Computed values

Formula; Symmetry; Theory; Result
C22H32CuF2N4O6; P-1; r2SCAN+rVV10; "mean Bader atomic volume of nitrogen 11.1 Å3; mean Bader atomic volume of hydrogen 5.2 Å3; mean Bader atomic volume of copper 10.1 Å3; mean Bader atomic volume of carbon 9.0 Å3; mean Bader atomic volume of oxygen 15.9 Å3; mean Bader atomic volume of fluorine 16.6 Å3"
cubic Co₂Nb₃Si; Fd3̄m, #227; r²SCAN; "mean Bader atomic volume of niobium 16.0 Å3; mean Bader atomic volume of cobalt 12.7 Å3; mean Bader atomic volume of silicon 12.9 Å3"